First-principles data

Within DFT-PBEsol, Ni substituting for Zn (14-fold site) in Zn8Pd4La (C2/m) (1-in-16 replacement) is found to have a N(E) within ~0.4 eV of E_F of 0.447 states/eV per atom.